Simulation summary

According to r2SCAN meta-GGA, Ca2CuIn6Sn2 [P4/mmm] has a N(E_F) with SOC of 0.47 per eV per atom.
According to r2SCAN+rVV10, Ba3SrPt [C2/m] has a N(E_F) with SOC of 0.65 per eV per atom.
According to r2SCAN+rVV10, KGdAu2Sb2 [P-3m1] has a N(E_F) with SOC of 0.15 per eV per atom.
At the r2SCAN meta-GGA level, Bi2HgPuO8 [Cmmm] shows a N(E_F) with SOC of 0.12 per eV per atom.
At the r2SCAN meta-GGA level, Hf2Fe3Ge [R-3m] shows a N(E_F) with SOC of 0.40 per eV per atom.
At the r2SCAN meta-GGA level, Hf4BiSbP2 [P-6m2] shows a N(E_F) with SOC of 0.20 per eV per atom.
At the r2SCAN meta-GGA level, CaAgAuGa2 [Imm2] shows a N(E_F) with SOC of 0.47 per eV per atom.
According to r2SCAN meta-GGA, CoPdPt [C2/m] has a N(E_F) with SOC of 0.78 per eV per atom.
According to r2SCAN+rVV10, La6FeBi2 [P-62m] has a N(E_F) with SOC of 1.30 per eV per atom.
According to r2SCAN meta-GGA, La2Pt6P [C2/m] has a N(E_F) with SOC of 0.35 per eV per atom and an atomisation energy per atom including spin-orbit effects of 5.63 eV per atom.
At the r2SCAN meta-GGA level, Y2AgAu3Al4 [P-4m2] shows a N(E_F) with SOC of 0.41 per eV per atom.
At the r2SCAN meta-GGA level, Ta2Co2Au [P4/mbm] shows a N(E_F) with SOC of 0.59 per eV per atom.
According to r2SCAN meta-GGA, TaFeIrZn [F-43m] has a N(E_F) with SOC of 0.68 per eV per atom and an atomisation energy per atom including spin-orbit effects of 5.32 eV per atom.
At the r2SCAN meta-GGA level, NpNiSi3 [I4mm] shows a N(E_F) with SOC of 0.32 per eV per atom.
According to r2SCAN meta-GGA, Pd2Pt7GaSb2 [Cmmm] has a N(E_F) with SOC of 0.68 per eV per atom.
At the r2SCAN meta-GGA level, TaPtGe [Pnma] shows a N(E_F) with SOC of 0.45 per eV per atom.
According to r2SCAN+rVV10, Ca6PtTe2 [P-62m] has a N(E_F) with SOC of 0.41 per eV per atom.
According to r2SCAN+rVV10, Ba3YTe4 [P2/c] has a N(E_F) with SOC of 0.34 per eV per atom.
According to r2SCAN meta-GGA, Y5IrPd4 [P4/mmm] has a N(E_F) with SOC of 0.55 per eV per atom.
According to r2SCAN meta-GGA, CaMgAg2Au4 [R-3m] has a N(E_F) with SOC of 0.32 per eV per atom.
At the r2SCAN+U level, Ba4TiRe2O12 [R-3m] shows a N(E_F) with SOC of 0.31 per eV per atom.
At the r2SCAN meta-GGA level, Hf4BSe5 [C2/m] shows a N(E_F) with SOC of 0.25 per eV per atom.
According to r2SCAN meta-GGA, CrIr8 [I4/mmm] has a N(E_F) with SOC of 0.81 per eV per atom and an atomisation energy per atom including spin-orbit effects of 6.16 eV per atom.
At the r2SCAN+rVV10 level, SrSb3Se6 [P21/m] shows a N(E_F) with SOC of 0.30 per eV per atom.
According to r2SCAN meta-GGA, Bi3RhO7 [C2221] has a N(E_F) with SOC of 0.44 per eV per atom.
At the r2SCAN meta-GGA level, Yb4Ru7Sb6 [Im-3m] shows a N(E_F) with SOC of 1.29 per eV per atom.
At the r2SCAN+rVV10 level, Fe3Te2 [Ibam] shows a N(E_F) with SOC of 0.44 per eV per atom.
According to r2SCAN+U, ZnCoIrO6 [P-31c] has a N(E_F) with SOC of 0.40 per eV per atom.
According to r2SCAN meta-GGA, Ta2Co2Pd [P4/mbm] has a N(E_F) with SOC of 0.41 per eV per atom.
At the r2SCAN meta-GGA level, Ca3Pt2Ag [P4/mmm] shows a N(E_F) with SOC of 0.30 per eV per atom.
According to r2SCAN meta-GGA, Mg2PtAu6 [C2/m] has a N(E_F) with SOC of 0.28 per eV per atom.
According to r2SCAN meta-GGA, Mg3TaPt4 [P4/mmm] has a N(E_F) with SOC of 0.36 per eV per atom and an atomisation energy per atom including spin-orbit effects of 4.97 eV per atom.